DFT results

Compound & Space group & Case & Functional & Remark & Result \\
\hline
β-Ga2O3 & - & pair made of Fe replacing Ga and Li replacing Ga, most stable geometry for each charge state & DD-r2SCAN & the supercell may bias an open shell's anisotropy; not checked against measurements & slope of defect formation energy vs. (001) biaxial tensile strain, charge state -1, Fermi level at VBM 0 meV/%; formation energy change per unit tensile strain under [100] uniaxial stress, q = -1, EF at the valence band maximum -13 meV/% \\
alpha-Al2O3 & R-3c & Ge on Al's site next to a vacancy of Al, in its lowest form at each charge & r2SCAN & the spin is unsure; the supercell may bias an open shell's anisotropy; not checked against measurements & biaxial strain coefficient of the formation energy, (001) plane, tensile strain positive, charge state q = 0 -27 meV/%; strain sensitivity of the defect formation energy under [100] uniaxial tensile stress, signed minimum over orientations (q = 0) -10 meV/%; maximum ∂E_form/∂ε over orientations, uniaxial tension along [100] with lateral relaxation, charge state 0 -10 meV/% \\